YZr4Co5 (P4/mmm)
functional: r2SCAN
mean imaginary part of the interband dielectric function from 800 to 2500 nm: 18